Computed values

amorphous In-Ga oxide (In:Ga = 3:1), 54 In atoms, defect-free, quenched sample 8
functional: LAK on r²SCAN geometries
remark: such values missed their lab check, which had only other elements; a learned potential made the glass
absolute indium-115 quadrupolar coupling C_Q averaged over all indium atoms: 190 MHz
⟨abs(C_Q)⟩ of ¹¹⁵In over the 18 sites with 5 In–O bonds each: 205 MHz
⟨abs(C_Q)⟩ of ¹¹⁵In over the 33 sites with 6 In–O bonds each: 181 MHz